Computed values

## cubic zinc indium selenide ZnIn2Se4 in Fd-3m, no. 227
DD-RSH-CAM with spin-orbit coupling results
calculated excess of the least direct gap over the band gap by DD-RSH-CAM: 0.06 eV

## ZnGeN2 in I-42d
DD-RSH-CAM with spin-orbit coupling results
calculated excess of the least direct gap over the band gap by DD-RSH-CAM: 0.00 eV

## tetragonal Al2SbAs in P-4m2, no. 115
DD-RSH-CAM with spin-orbit coupling results
calculated excess of the least direct gap over the band gap by DD-RSH-CAM: 0.00 eV

## orthorhombic indium aluminum chloride InAlCl4 in P2_12_12_1, no. 19
DD-RSH-CAM with spin-orbit coupling results
calculated excess of the least direct gap over the band gap by DD-RSH-CAM: 0.08 eV

## tetragonal titanium ruthenium iridium germanide Ti2RuIr2Ge2 in I-42d, no. 122
DD-RSH-CAM with spin-orbit coupling results
calculated excess of the least direct gap over the band gap by DD-RSH-CAM: 0.00 eV

## tetragonal silver cadmium aluminum sulfide AgCd2AlS4 in I-42m, no. 121
DD-RSH-CAM with spin-orbit coupling results
calculated excess of the least direct gap over the band gap by DD-RSH-CAM: 0.03 eV

## MgO in R-3m
DD-RSH-CAM results
calculated excess of the least direct gap over the band gap by DD-RSH-CAM: 0.00 eV